compound, space group, functional, remark, formation energy from the elements [eV/atom]
TaWCo3Al3, Pmm2, rVV10, doubtful, -0.1
KGaTe2, I-42d, rSCAN, doubtful: it includes the strain energy of another functional's geometry, -0.8
Zr12ScAl5N6, P-62m, r2SCAN, -, -1.2
YZnAl, P6_3/mmc, TM, doubtful: it includes the strain energy of another functional's geometry, -0.5